Simulation summary

ωB97M-V//ωB97X-D3(BJ) run on the gas-phase ion-pair formation e⁻ + WO2H → W(O)H⁺ + O⁻ + e⁻ (remark: not checked against measurements) finished: thermochemical onset at 0 K = 13.68 eV